DFT results

Within PBEsol, BaSrCd2As4O14 (space group No. 1) is found to have a mean distance from Sr to its 9 nearest neighbours of 2.756 Å.